Calculated properties

compound; case; theory; r(Ga–Cl) for the bond made in the reaction [Å]; MBO(Ga–Cl) for the bond formed during the reaction
reactant-side complex (gas-phase ligand exchange, PtCl₂(CO)₂ + Ga(CH₃)₃ → Pt(CH₃)Cl(CO)₂ + Ga(CH₃)₂Cl); singlet; ωB97X-D3(BJ); 2.66; 0.23